Calculated properties

amorphous oxide with a metal composition of In:Ga:Zn = 3:2:1, O atom (bonded to 3 In at 2.08 to 2.26 Å), defect-free, melt-quenched sample 7; LAK on r2SCAN geometries (remark: such values missed their lab check; a learned potential made the glass); ¹⁷O QCC (C_Q) 5.22 MHz
non-crystalline In-Ga oxide of metal composition In:Ga = 1:2, O atom (bonded to 1 In and 2 Ga; 3.06 Å from the defect) at an O vacancy (charge 0; the missing O was bonded to 2 In and 1 Ga; nearest metals In at 1.6 Å, Ga at 1.8 Å, In at 2.7 Å, Ga at 3.0 Å and Ga at 3.3 Å); HSE06 on r2SCAN geometries (remark: such values missed their lab check; a learned potential made the glass); ¹⁷O QCC (C_Q) 4.67 MHz
non-crystalline In-Zn oxide of metal composition In:Zn = 1:5, O atom (bonded to 1 In and 3 Zn; 2.98 Å from the defect) at an O vacancy holding one H (charge -1; as H on metal; the missing O was bonded to 1 In and 3 Zn; nearest metals Zn at 1.9 Å, Zn at 2.0 Å, Zn at 2.1 Å, In at 2.6 Å and Zn at 3.1 Å); r2SCAN (remark: such values missed their lab check; a learned potential made the glass; metals trap two of the electrons, and in HSE06 such forms are almost never as stable as charge +1); ¹⁷O QCC (C_Q) -2.14 MHz; quadrupole asymmetry parameter η 0.55
non-crystalline In-Zn oxide of metal composition In:Zn = 1:3, O atom (bonded to 1 In and 3 Zn; 3.12 Å from the defect) at an O vacancy with one H 3.4 Å away (charge -1; as H on metal; the missing O was bonded to 4 Zn; the metals nearest to the vacant site are In at 1.8 Å, Zn at 1.9 Å, Zn at 1.9 Å, Zn at 2.7 Å and Zn at 3.1 Å); r2SCAN (remark: such values missed their lab check; a learned potential made the glass; it may ionize in a larger cell; metals trap two of the electrons, and in HSE06 such forms are almost never as stable as charge +1); ¹⁷O QCC (C_Q) -1.43 MHz; quadrupole asymmetry parameter η 0.48